## Cr3Si/In2AsP(110) Schottky contact
r2SCAN meta-GGA results
specific interface energy γi: 1.97 J/m^2

## I41/amd Sn(110) on Pm-3m TbZn(110)
r²SCAN+rVV10 results
work per unit area to separate the interface into two free surfaces: 2.02 J/m^2
d_min (film–substrate): 2.75 angstrom
V_CPD: 0.864 eV